formula	symmetry	system	functional	remark	result
ordered Ga₀.₅Al₀.₅N(11-20) slab	P3m1	4.7 Å thick film	revPBE	-	computed bandgap 1.73 eV
Cr₃Ge (chromium germanide)	Pm-3n	neutral point defect Va_Ge, 32-atom supercell	optB88-vdW	-	DOS near EF (about ±0.4 eV) 0.786 states/eV per atom
ordered In₀.₄Ga₀.₆Sb	Cm	-	DFT-r2SCAN	-	DOS near EF (about ±0.4 eV) 0.040 states/eV per atom
WMoSe3Te	P3m1	neutral W vacancy, 24-atom cell, from the pure elements	revPBE	doubtful: it includes the strain energy of another functional's geometry	formation enthalpy 2.94 eV